Within ωB97M-V//ωB97X-D3(BJ), the gas-phase reaction P(NH2)2⁻ → P(NH2)⁻ + NH2 (remark: not checked against measurements) is found to have a dissociation energy at 0 K of 3.11 eV.
Within transition-state theory on rev-vdW-DF2//r²SCAN+rVV10, the reaction O-H* + MoCp2H2 → O-MoH2(C5H5)* + CpH (MoCp2H2 = bis(cyclopentadienyl)dihydridomolybdenum) at a full inhibitor layer of (dimethylamino)trimethylsilane (bound by SiMe3(NMe2) + H* → SiC3H9* + C2H7N; 2.7 per nm²), less one molecule per cell, on amorphous Al2O3 with 7.2 OH per nm² (1.11 nm² cell, gas at 10 Pa) (remark: not checked against measurements; one patch of a glass that a learned potential made; the slab has a lower form; with estimated vibrations) is found to have a kB T² d ln k/dT for the reaction from the adsorbed state at 250 °C of 2.12 eV, a log10 of the surface reaction rate constant relative to the adsorbed state, k in s⁻¹, T = 250 °C of -8.2, a lg(k_rev/s⁻¹), T = 250 °C of 6.1 and a log10 γ (γ = reaction probability per collision) at 250 °C of -18.8.
Pt(MeCp)Me3 adsorbed on bare β-Ga2O3(010) (adsorbed as the whole molecule, 0.73 per square nanometre) was studied in r²SCAN+rVV10 (remark: partly dissociated, with a bond stretched by over 18%; the surface is metastable, as it has a lower form), where its shortest bond from adsorbate Pt to surface O equals 2.23 Å, its shortest bond from adsorbate C to surface Ga equals 2.02 Å, its largest change in Pt–C bond distance upon adsorption equals 1.607 Å, its largest change in carbon-carbon bond length on adsorption equals -0.052 Å and its largest change in C–H bond distance upon adsorption equals 0.016 Å.
a neutral gas-phase W atom (most stable state found in spin-polarized calculations) was studied in scalar-relativistic r²SCAN, where its highest occupied orbital energy equals -4.30 eV.
Zr(NMe2)4 adsorbed on W(110), with half a layer of O in threefold hollows (2×1) (adsorbed as the whole molecule, 0.88 per square nanometre) was studied in vdW-DF2 (remark: not checked against measurements; partly dissociated, with a bond stretched by over 18%), where its binding energy to the surface (negative if bound) equals -1.85 eV.
Within HSE06-D3(BJ)//r²SCAN+rVV10, HfCl4 adsorbed on a full inhibitor layer of 3-hexyne (bound by hexyne + H* → C6H11*; 2.7 per nm²), less one molecule per cell, on a-TiO2 with a surface OH coverage of 4.1 per nm² (lateral cell area: 1.46 nm²) (remark: not checked against measurements; one patch of a glass that a learned potential made) is found to have a molecular ΔE_ads (negative for binding) of -2.42 eV.
An O atom (bonded to 2 In and 1 Zn at 1.91 to 2.14 Å) in amorphous InGaZnO_x (In/Ga/Zn molar ratio 2/2/1) (undefected host, quenched structure no. 7) was studied in DFT (r2SCAN) (remark: such values missed their lab check; a learned potential made the glass), where its ¹⁷O C_Q equals 3.08 MHz and its quadrupole asymmetry parameter η equals 0.52.
Within hybrid DFT (HSE06), Cl on O's site in amorphous Ga-Zn oxide (Ga:Zn = 2:1) (at an O site originally bonded to Ga at 1.84 Å, Ga at 1.86 Å, Ga at 1.87 Å, Fermi level at the conduction band minimum, against ½Cl2 and ½O2) (remark: a learned potential made the glass; not checked against measurements; one site in one model; the ion has left its site, so it's more like an interstitial near a neutral vacancy) is found to have a defect formation energy E^f[X^q] for q = -1 of 2.55 eV.
Within HSE06 on r²SCAN geometries, an O atom (bonded to 1 In, 1 Ga and 1 Zn; 2.86 Å from the defect) at an O vacancy (charge +2; the missing O was bonded to 2 Ga and 1 Zn; nearest metals Ga at 1.8 Å, Zn at 2.0 Å, Ga at 2.1 Å, Ga at 3.3 Å and Ga at 3.7 Å) in low-density amorphous structure of InGaZnO4 at 5.53 grams per cubic centimetre (remark: such values missed their lab check; a learned potential made the glass) is found to have a ¹⁷O C_Q of 4.53 MHz.
Within DD-PBE0 on HSE06 geometries, Cu substituting for Si in sinoite (disilicon dinitride oxide) (charge +1, spin 2, about C1 symmetry, nucleus: Si with 1 O at 1.61 Å and 3 N at 1.71 to 1.74 Å, 3.15 Å from the atom with the most spin, mean of 2 alike) is found to have a Voronoi spin population of the atom of 0.002 electrons.
A surface Mo atom (bonded to 10 Mo, and to Cl of the adsorbate; level with the adsorbate-free surface's top heavy atom; one of 8 alike) beside reacted MoOCl4 (split into ClMoO (on Mo) and 3 × Cl (on Mo)) on clean (110) surface of molybdenum (θ = 0.89 nm⁻²) was studied in r²SCAN ΔSCF on r²SCAN+rVV10 geometries (remark: its lab check passed, but had no case like this; other products may be lower), where its Mo 3d5/2 core-level binding energy (CLBE, Fermi-level reference, aligned to one measured peak) equals 227.72 eV, its Mo 3d5/2 binding energy shift relative to the substrate peak equals -0.18 eV, its ΔBE_initial(Mo 3d5/2) vs. substrate peak equals -0.07 eV and its core-hole screening contribution to the Mo 3d5/2 BE shift relative to the substrate signal equals -0.11 eV.
Within B2GP-PLYP-D3(BJ)//ωB97X-D3(BJ), the gas-phase dissociative electron attachment e⁻ + InCl2(dmp) → InCl2⁻ + dmp (dmp: 3-dimethylaminopropyl) (remark: not checked against measurements) is found to have a 0 K thermochemical limit for the reaction of 0.27 eV.
Within transition-state theory on optB88-vdW//r²SCAN+rVV10, Mo(CO)6 adsorbed on a full inhibitor layer of trimethoxy(propyl)silane (bound by Si(nPr)(OMe)3 + H* → SiC5H13O2* + CH4O; 2.8 per nm²) on a-SiO2 with a surface OH coverage of 4.1 per nm² (lateral cell area: 1.45 nm²) (remark: not checked against measurements; one patch of a glass that a learned potential made; the slab has a lower form; with estimated vibrations) is found to have an Arrhenius Ea for molecular desorption at 250 °C of 0.54 eV, a log10 of the rate coefficient for molecular desorption in s⁻¹ at 150 °C of 10.0, a log10 of the rate coefficient for molecular desorption in s⁻¹ at 250 °C of 11.2 and a log10 of the rate coefficient for molecular desorption in s⁻¹ at 350 °C of 12.1.
Within binary-encounter-Bethe (BEB) theory on Hartree-Fock orbitals with an ωB97M-V threshold, gaseous Sn(iPr) (name: isopropyltin) (remark: not checked against measurements) is found to have a total electron-impact ionization cross section at 8 eV of 0.492 Å², a total electron-impact ionization cross section at 10 eV of 1.53 Å², a total electron-impact ionization cross section at 12 eV of 2.50 Å², a total electron-impact ionization cross section at 15 eV of 4.00 Å², a total electron-impact ionization cross section at 20 eV of 6.91 Å² and a total electron-impact ionization cross section at 30 eV of 10.6 Å².
Within scalar-relativistic r²SCAN, a pair of neutral He and Rh atoms in vacuum (lowest-energy state found, separate α and β spatial orbitals) (remark: spin-contaminated, so the true ground state's may differ) is found to have a N↑ − N↓ at 1.8 Å separation of 1.
C at the coincidence-site-lattice (CSL) interface of Cu(111) and trigonal Ta2N(0001) with Ta termination (preferred interstitial site, one solute in every 0.72 nm², 13:9 surface cells coincident, 13.9° twist, Ta2N lattice strained by -1.2% and -1.2%) was studied in DFT (r2SCAN) (remark: not checked against measurements; an idealized interface, with no sites tried inside the Ta2N), where its solute segregation energy, referenced to an interstitial site in bulk Cu (negative values favour segregation) equals -2.02 eV.